{"formula": "Ti3BeB5", "sg": "R32, no. 155", "case": "spin-orbit: if heavy", "xc": "r2SCAN", "ρ(300 K) for 8 nm × 8 nm wire (r2SCAN, SOC-corrected where applicable) [μΩ-cm]": 19.9}
{"formula": "ordered Cd0.5Zn0.5As2(010)", "sg": "P21/c, no. 14", "xc": "r2SCAN+rVV10", "surface energy [J m-2]": 0.7}
{"formula": "AgRhS2", "sg": "R3m, no. 160", "case": "element: Ag", "xc": "r2SCAN+rVV10, harmonic", "softest optical mode frequency at the Γ point (r2SCAN, negative for an unstable mode) [cm^-1]": 22, "highest optical phonon frequency at the Gamma point calculated with r2SCAN without LO/TO splitting [cm^-1]": 391, "ω_min at cell-doubling q-points (r2SCAN, negative if imaginary) [cm^-1]": -14, "max. imag. phonon freq. (r2SCAN, listed as negative, 0 if none) [cm^-1]": -25, "highest r2SCAN phonon frequency [cm^-1]": 391}
{"formula": "Co5B16", "sg": "Pmma", "xc": "r2SCAN, with independent particles", "film k at 365 nm": 1.89, "film n at 365 nm": 2.76}
{"formula": "WMn2P12", "sg": "C2/c, no. 15", "xc": "r2SCAN", "optical dielectric constant": 19.77, "frequency of the lowest-lying optical mode [cm^-1]": 144, "frequency of the highest optical mode at the Γ point (LO–TO splitting included) [cm^-1]": 533, "mean Born effective charge Z* of manganese [e]": -6.69, "refractive index for light polarised along the slowest principal axis": 4.49}
{"formula": "Sc4Mg4O3(110)", "sg": "F-43m, no. 216", "xc": "r2SCAN+rVV10", "surface energy [J m-2]": 0.7}
{"formula": "GaAl2C", "sg": "P3m1, no. 156", "xc": "r2SCAN", "spin polarization of the current (negative for minority spin) [%]": 0.00, "smallest principal plasma frequency [eV]": 1.25, "highest Drude plasma frequency along any direction [eV]": 6.01, "resistivity scaling figure of merit ρ_0 × λ [10⁻¹⁶ Ω m²]": 17.9, "resistivity times electron mean free path along the axis where the product is smallest [10⁻¹⁶ Ω m²]": 12.8, "resistivity times electron mean free path along the axis where the product is largest [10⁻¹⁶ Ω m²]": 91.0}
{"formula": "LaGaGeO5", "sg": "Pbam, no. 55", "xc": "r2SCAN", "formation energy per atom [eV per atom]": -2.6}
{"formula": "half-Heusler ZrRuTe", "case": "temperature: 300", "xc": "Boltzmann equation in the hybrid HSE06", "directionally averaged HSE06 κ_L at room temperature [W/m·K]": 21.4, "lattice thermal conductivity along the least conductive direction at room temperature (BTE, HSE06) [W/m·K]": 21.41, "κ_ph anisotropy ratio (max/min, 300 K, HSE06-BTE)": 1.00, "mean relative phonon linewidth at room temperature (BTE, HSE06) [%]": 0.30, "fractional contribution of the wave-like channel to κ_ph at room temperature (BTE, HSE06 force constants) [%]": 0.00}
{"formula": "YAlF6", "sg": "Fm-3m, no. 225", "xc": "r2SCAN", "formation energy per atom [eV per atom]": -4.1}
{"formula": "BeCdAs4", "sg": "F222", "xc": "r2SCAN+rVV10", "B_0 [GPa]": 56}
{"formula": "BaBi4Ti2Sn2O15", "sg": "Cmc21, no. 36", "xc": "r2SCAN", "theoretical density [g/cc]": 7.79, "energy relative to the most stable decomposition products [meV per atom]": 52, "cohesive energy (E_coh) [eV per atom]": 5.00}
{"formula": "lead(II) perrhenate", "sg": "P-3, no. 147", "xc": "r2SCAN", "B_0 [GPa]": 16}
{"formula": "PrFeN2(130)", "sg": "Cmcm, no. 63", "xc": "r2SCAN", "remark": "4f levels left out", "ionization potential (IP) [eV]": 3.0}
{"formula": "copper antimony ditelluride", "sg": "C2/m, no. 12", "xc": "HSE06", "theoretical band-gap energy [eV]": 0.5}
{"formula": "U2Mo2C3", "sg": "C2/m, no. 12", "xc": "PBEsol", "formation energy per atom [eV per atom]": -0.2}
{"formula": "Ba3Bi4O12", "sg": "Im-3m, no. 229", "xc": "r2SCAN, for the best-conducting or the mean polarisation", "lowest plasmon energy for the most conductive or the average polarisation [eV]": 1.65}
{"formula": "Na3BeF5", "sg": "P-43m, no. 215", "xc": "r2SCAN", "formation energy per atom [eV per atom]": -3.1}
{"formula": "Na3F2", "sg": "R-3m, no. 166", "xc": "r2SCAN", "average volume per atom [Å3/atom]": 16}
{"formula": "thionyl difluoride", "sg": "Cm, no. 8", "xc": "BSE on r2SCAN", "S K-edge linear dichroism [Mb]": 1.82, "energy of the first S K-edge peak below the conduction band minimum (BSE) [eV]": 7.4}
{"formula": "ordered Ta1.5Nb1.5VIr4Ge4(011)", "sg": "Pm, no. 6", "xc": "r2SCAN", "surface energy [J m-2]": 2.1}
{"formula": "Li2HfPt3Be12", "sg": "Imm2, no. 44", "xc": "PBEsol", "average volume per atom [Å3/atom]": 10}
{"formula": "silicon(IV) selenide", "sg": "Ibam, no. 72", "case": "wavelength: 248, thickness: 2000, diameter: 50, bias: 3, gap: HSE06, bands: semilocal", "xc": "HSE06, with r2SCAN's spin-orbit correction", "theoretical photodiode band gap [eV]": 3.25}
{"formula": "Ti5Cu4B8", "sg": "Immm", "xc": "r2SCAN", "rigidity modulus [GPa]": 161.1, "Young's modulus E [GPa]": 386}
{"formula": "BaSn7S8", "sg": "Cm, no. 8", "case": "temperature: 300", "xc": "Boltzmann equation in PET-MAD, on a structure that the potential relaxed and DFT didn't", "mean lattice thermal conductivity κ_L at room temperature (BTE, machine learning potential) [W/m·K]": 1.00, "maximum directional lattice thermal conductivity κ_lat at room temperature (BTE with MLIP force constants) [W/m·K]": 1.39, "lattice thermal conductivity along the least conductive direction at room temperature (BTE, machine-learned potential) [W/m·K]": 0.53, "κ_L,max/κ_L,min at room temperature (MLIP, BTE)": 2.63, "Tr(κ_L)/3 of the isotope-pure crystal at room temperature from the phonon Boltzmann equation with an ML interatomic potential [W/m·K]": 1.01, "phonon ⟨Γ/ω⟩ at room temperature (MLIP, BTE) [%]": 4.08}
{"formula": "orthorhombic vanadia", "sg": "Pmmn, no. 59", "case": "carriers: holes", "xc": "PBEsol, with the gap widened to HSE06's", "high-frequency dielectric constant with the band gap corrected to the HSE06 value": 4.6, "static dielectric constant ε_0 with a scissor correction to the HSE06 gap": 17.7}
{"formula": "ordered Hg0.5Cd0.5AsP", "sg": "C222, no. 21", "xc": "HSE06", "theoretical E_g^dir [eV]": 1.47}
{"formula": "NiPdO3", "sg": "R-3, no. 148", "xc": "r2SCAN+U", "average volume per atom [Å3/atom]": 10}
{"formula": "Tl4CaO3", "sg": "C2/m, no. 12", "xc": "r2SCAN", "theoretical E_g^dir [eV]": 0.61}
{"formula": "AgAuSiSe3", "sg": "Cc, no. 9", "xc": "phonons at Γ and the response to a field (r2SCAN+rVV10)", "total (electronic + ionic) dielectric constant passed to AMSET": 10.5, "effective energy of the polar optical phonons [meV]": 17}
{"formula": "TlV3O8", "sg": "P21/m, no. 11", "xc": "HSE06", "theoretical E_g^dir [eV]": 3.07}
{"formula": "Tl4ZrTi2O8", "sg": "C2/m, no. 12", "xc": "r2SCANh", "optical dielectric constant": 4.63, "frequency of the softest optical mode at the Brillouin-zone center [cm^-1]": -93, "frequency of the highest optical mode at the Γ point (LO–TO splitting included) [cm^-1]": 677}